Simulation summary

Q: What does r2SCAN give for TiVAs (Pnma)?
A: The calculated bandgap is 0.00 eV.

Q: What does r²SCAN+rVV10 give for C7H5BrO3 (P-1)?
A: The occupation n_4p per Br atom is 5.0 and the normalized first moment of the occupied Br 4p projected density of states about the VBM is -2.44 eV.

Task: estimate the r2SCAN result for monoclinic intermetallic V₂Pd₆Au (C2/m).
Answer: mean net atomic charge of V from Bader analysis 1.28 e, mean net atomic charge of Pd from Bader analysis -0.34 e and mean net atomic charge of Au from Bader analysis -0.53 e

Q: What does r2SCAN give for monoclinic intermetallic FeNi₄Ga (C2/m)?
A: The net magnetic moment μ is 0.00 Bohr magnetons per atom.

Task: estimate the r²SCAN+rVV10 shifted to the HSE06 gap result for triclinic C₅H₉N₂NaO₆ (P1̄).
Answer: refractive index extrapolated to infinite wavelength 1.78, high-frequency relative permittivity 3.15, n at 589 nm 1.90, optical birefringence (λ → ∞) 0.628, 589 nm birefringence 0.875 and direct absorption onset at α = 1 μm⁻¹ 3.16 eV

Q: What does r²SCAN+U+rVV10 shifted to the HSE06 gap give for monoclinic strontium manganese tin bromide (SrMnSn₂Br₈) (P2/m)?
A: The RI at 589 nm (vibration direction 39° from a) is 2.21, the refractive index nb at 589 nm is 2.23 and the n at 589 nm along the indicatrix axis 40° from the crystallographic c axis is 2.25.

Q: What does r²SCAN+SOC give for rhombohedral Sb₂Se₂Te (R3m)?
A: The magnitude of the valence-band spin splitting is 110 meV, the valence-band linear Rashba/Dresselhaus spin-splitting coefficient is 1.4 eV Å, the energy separation of the spin-split conduction bands is 320 meV and the conduction-band spin-splitting coefficient α is 3.7 eV Å.

Task: estimate the HSE06 result for hexagonal Ag₂PSbSr₂ (P6̄m2).
Answer: calculated bandgap 0.30 eV

Q: What does r²SCAN+rVV10 give for C9H7NO4 (P21)?
A: The nearest-neighbour bond length d(H–O) is 1.01 Å, the nearest-neighbour bond length d(C–H) is 1.08 Å, the nearest-neighbour bond length d(O–N) is 1.23 Å, the nearest-neighbour bond length d(C–O) is 1.24 Å and the nearest-neighbour spacing d(C–C) is 1.34 Å.

Q: What does r²SCAN+rVV10 give for hexagonal ClGdHI (P6₃mc)?
A: The ΔE to next VB (same spin) is 0.00 eV.

Task: estimate the r2SCAN result for tetragonal intermetallic SrMg₉Ag₂ (I4₁/amd).
Answer: calculated bandgap 0.00 eV

Q: What does r2SCAN give for orthorhombic intermetallic Ag₄In₂Ga₅ (Immm)?
A: The Re(ε) at 633 nm is -30 and the imaginary relative permittivity (2nk) at 633 nm is 25.

Task: estimate the r2SCAN result for monoclinic strontium calcium oxide (SrCa₄O₅) (C2/m).
Answer: mean net atomic charge of Sr from Bader analysis 1.51 e, mean net atomic charge of Ca from Bader analysis 1.53 e and mean net atomic charge of O from Bader analysis -1.52 e

Task: estimate the r²SCAN+rVV10 result for α-sulfur (Fddd).
Answer: electron m* (∥ b) 0.89 m0, effective mass of electrons along the crystallographic c axis 2.0 m0 and me*[100] 2.5 m0

Q: What does r2SCAN give for tetragonal intermetallic Ba₂MgZn₄In₃ (P4̄m2)?
A: The bulk modulus K is 44 GPa.

Task: estimate the r²SCAN+rVV10 result for monoclinic radium platinum chloride (RaPtCl₅) (C2/c).
Answer: E_form -1.66 eV/atom